Simulation summary

Compound & Symmetry & Method & Result \\
\hline
K2ORb4 & I4/mmm & r²SCAN & photon-energy span of the optically clear window above the lowest-lying plasmon mode 13.93 eV; spectral width of the hyperbolic region 0.00 eV; CIE 1976 a,b chroma 31; CIE L* 82; a* -3; CIE b* 31 \\
Ti2O2N & C2/c & r²SCAN & photon-energy span of the optically clear window above the lowest-lying plasmon mode 0.00 eV; spectral width of the hyperbolic region 0.00 eV; CIE 1976 a,b chroma 14; CIE L* 53; a* 14; CIE b* -4 \\
Ge5Li13Mg3Pd5Te3 & R3m & r2SCAN+rVV10 & photon-energy span of the optically clear window above the lowest-lying plasmon mode 0.00 eV; spectral width of the hyperbolic region 0.19 eV; CIE 1976 a,b chroma 41; CIE L* 46; a* 39; CIE b* -11 \\
Hf2MgN4Zr & P4/mmm & r²SCAN & photon-energy span of the optically clear window above the lowest-lying plasmon mode 0.91 eV; spectral width of the hyperbolic region 0.00 eV; CIE 1976 a,b chroma 53; CIE L* 74; a* -13; CIE b* 51 \\
C10Ca3Y2 & Immm & r²SCAN & photon-energy span of the optically clear window above the lowest-lying plasmon mode 1.23 eV; spectral width of the hyperbolic region 0.00 eV; CIE 1976 a,b chroma 64; CIE L* 42; a* 56; CIE b* 30 \\
Cu4S5Zn & P3m1 & r²SCAN & photon-energy span of the optically clear window above the lowest-lying plasmon mode 0.34 eV; spectral width of the hyperbolic region 0.11 eV; CIE 1976 a,b chroma 11; CIE L* 47; a* -7; CIE b* -9 \\
Hf2MgN3 & Cmmm & r²SCAN & photon-energy span of the optically clear window above the lowest-lying plasmon mode 0.87 eV; spectral width of the hyperbolic region 0.24 eV; CIE 1976 a,b chroma 37; CIE L* 57; a* 23; CIE b* 29 \\
Rb3C6F2 & P-3m1 & r²SCAN & photon-energy span of the optically clear window above the lowest-lying plasmon mode 1.23 eV; spectral width of the hyperbolic region 1.51 eV; CIE 1976 a,b chroma 75; CIE L* 65; a* 17; CIE b* 73 \\
N4Ta3Ti & Pm-3m & r²SCAN & photon-energy span of the optically clear window above the lowest-lying plasmon mode 0.00 eV; spectral width of the hyperbolic region 0.00 eV; CIE 1976 a,b chroma 3; CIE L* 96; a* -1; CIE b* 3 \\
Mo2Na2O12TlW2 & P42/nnm & r²SCAN & photon-energy span of the optically clear window above the lowest-lying plasmon mode 0.00 eV; spectral width of the hyperbolic region 0.00 eV; CIE 1976 a,b chroma 20; CIE L* 35; a* 20; CIE b* -1 \\
ClHfK2Te2 & P63/mmc & r2SCAN+rVV10 & photon-energy span of the optically clear window above the lowest-lying plasmon mode 0.00 eV; spectral width of the hyperbolic region 0.79 eV; CIE 1976 a,b chroma 13; CIE L* 52; a* 10; CIE b* 7 \\
HfLaN2 & R-3m & r²SCAN & photon-energy span of the optically clear window above the lowest-lying plasmon mode 0.00 eV; spectral width of the hyperbolic region 0.00 eV; CIE 1976 a,b chroma 25; CIE L* 48; a* 25; CIE b* 3 \\
Ge4InO12Zn3 & R3 & r²SCAN & photon-energy span of the optically clear window above the lowest-lying plasmon mode 0.00 eV; spectral width of the hyperbolic region 0.25 eV; CIE 1976 a,b chroma 12; CIE L* 24; a* -1; CIE b* -12 \\
GeLiMg4Pd4Sb3 & R3m & r2SCAN+rVV10 & photon-energy span of the optically clear window above the lowest-lying plasmon mode 0.00 eV; spectral width of the hyperbolic region 0.00 eV; CIE 1976 a,b chroma 50; CIE L* 49; a* 45; CIE b* -22 \\
Cu2SCl & Pmn21 & r²SCAN & photon-energy span of the optically clear window above the lowest-lying plasmon mode 0.09 eV; spectral width of the hyperbolic region 0.00 eV; CIE 1976 a,b chroma 11; CIE L* 34; a* 0.00; CIE b* 11 \\
rutile O2Ta & - & r²SCAN & photon-energy span of the optically clear window above the lowest-lying plasmon mode 0.93 eV; spectral width of the hyperbolic region 1.95 eV; CIE 1976 a,b chroma 1; CIE L* 67; a* 0.00; CIE b* 1 \\
B15H2La2Sr & I4/mmm & r²SCAN & photon-energy span of the optically clear window above the lowest-lying plasmon mode 0.44 eV; spectral width of the hyperbolic region 0.28 eV; CIE 1976 a,b chroma 14; CIE L* 53; a* -10; CIE b* -9 \\
La5Bi2O12 & C2/m & r²SCAN & photon-energy span of the optically clear window above the lowest-lying plasmon mode 1.76 eV; spectral width of the hyperbolic region 0.62 eV; CIE 1976 a,b chroma 3; CIE L* 46; a* -2; CIE b* -3 \\
Cu3Ge4HgLi8 & P-43m & r2SCAN+rVV10 & photon-energy span of the optically clear window above the lowest-lying plasmon mode 0.00 eV; spectral width of the hyperbolic region 0.00 eV; CIE 1976 a,b chroma 37; CIE L* 50; a* 32; CIE b* -18 \\
LiMgSn & F-43m & r²SCAN & photon-energy span of the optically clear window above the lowest-lying plasmon mode 0.00 eV; spectral width of the hyperbolic region 0.00 eV; CIE 1976 a,b chroma 52; CIE L* 50; a* 23; CIE b* -47 \\
Cu2KSe2 & I4/mmm & r2SCAN+rVV10 & photon-energy span of the optically clear window above the lowest-lying plasmon mode 0.44 eV; spectral width of the hyperbolic region 0.40 eV; CIE 1976 a,b chroma 18; a* -15; CIE b* 11; minimum plasma frequency over polarization directions 1.25 eV \\
AlCu3S4 & I-42m & r²SCAN & photon-energy span of the optically clear window above the lowest-lying plasmon mode 0.36 eV; spectral width of the hyperbolic region 0.00 eV; CIE 1976 a,b chroma 11; CIE L* 30; a* 11; CIE b* 0.0 \\
KMo3S3 & P63/m & r²SCAN & photon-energy span of the optically clear window above the lowest-lying plasmon mode 1.23 eV; spectral width of the hyperbolic region 0.49 eV; CIE 1976 a,b chroma 9; CIE L* 66; a* 0.00; CIE b* -9 \\
AlCrN16Zr12 & P4/mmm & r²SCAN & photon-energy span of the optically clear window above the lowest-lying plasmon mode 0.00 eV; spectral width of the hyperbolic region 0.00 eV; CIE 1976 a,b chroma 17; CIE L* 40; a* 13; CIE b* -12 \\
Cu13Al2SnS16 & Pmm2 & r²SCAN & photon-energy span of the optically clear window above the lowest-lying plasmon mode 0.18 eV; spectral width of the hyperbolic region 0.00 eV; CIE 1976 a,b chroma 11; CIE L* 34; a* 7; CIE b* -8 \\
CaH6Ni2Sr & Fm-3m & r²SCAN & photon-energy span of the optically clear window above the lowest-lying plasmon mode 0.09 eV; spectral width of the hyperbolic region 0.00 eV; CIE 1976 a,b chroma 20; CIE L* 42; a* 1; CIE b* -20 \\
FO7Sn4 & Imm2 & r²SCAN & photon-energy span of the optically clear window above the lowest-lying plasmon mode 3.38 eV; spectral width of the hyperbolic region 0.05 eV; CIE 1976 a,b chroma 19; CIE L* 15; a* 7; CIE b* -18 \\
B4N4Rb & P-6m2 & r2SCAN+rVV10 & photon-energy span of the optically clear window above the lowest-lying plasmon mode 3.48 eV; spectral width of the hyperbolic region 0.66 eV; CIE 1976 a,b chroma 19; CIE L* 47; a* -1; CIE b* 19 \\
Mg13GeO12 & R-3m & r²SCAN & photon-energy span of the optically clear window above the lowest-lying plasmon mode 0.05 eV; spectral width of the hyperbolic region 1.32 eV; CIE 1976 a,b chroma 37; CIE L* 54; a* 8; CIE b* 37 \\
Ca4N3Y & R-3m & r²SCAN & photon-energy span of the optically clear window above the lowest-lying plasmon mode 0.69 eV; spectral width of the hyperbolic region 0.91 eV; CIE 1976 a,b chroma 5; CIE L* 54; a* -4; CIE b* -3 \\
CaTe4Y3 & Pm-3m & r2SCAN+rVV10 & photon-energy span of the optically clear window above the lowest-lying plasmon mode 0.00 eV; spectral width of the hyperbolic region 0.00 eV; CIE 1976 a,b chroma 38; CIE L* 38; a* 35; CIE b* -16 \\
Cu3S4Si & I-42m & r²SCAN & photon-energy span of the optically clear window above the lowest-lying plasmon mode 0.00 eV; spectral width of the hyperbolic region 0.00 eV; CIE 1976 a,b chroma 10; CIE L* 45; a* 1; CIE b* -10 \\